Calculated properties

gas-phase reaction Al(N(CH3)2)2(EtCp) → Al(cyclo[C(CH2CH2)CHCHCHCH])(N(CH3)2) + HN(CH3)2 | r²SCAN-D4//PBE0-D3(BJ) (remark: not checked against measurements) | reaction enthalpy at 298 K: 141.0 kJ/mol